Cs₂La₂GeTe₂ (R-3m) by vdW-DF-cx → crystal density 4.65 g/cm3, formation energy ΔE_cp relative to the most competing phases 166 meV per atom, density of states at the Fermi level 0.58 per eV per atom
CuPt₇Sn₈Te₈ (P1) by r2SCAN+rVV10 → crystal density 10.20 g/cm3, formation energy ΔE_cp relative to the most competing phases 30 meV per atom, cohesion energy 4.45 eV/atom, density of states at the Fermi level 0.18 per eV per atom